crystal; space group; theory; formation energy [eV/atom]
Li2V5O13; P1; r2SCAN+U; -2.32
orthorhombic BaLa2O4; #63; DFT-r2SCAN; -3.39
tetragonal GdPd6Bi; #123; DFT-r2SCAN; -0.54
orthorhombic GdPt9; #65; DFT-PBE; -0.34